Calculated properties

| Formula | Space group | System | Method | Result |
|---|---|---|---|---|
| Nd<sub>2</sub>N | R-3m | - | r2SCAN+rVV10 | exfoliation energy 115.02 meV/Å² |
| Ba<sub>3</sub>CaSn<sub>2</sub>O<sub>6</sub> | P-3m1 | (11-22) facet | DFT (r2SCAN) | E<sub>surf</sub> 0.75 J/m2 |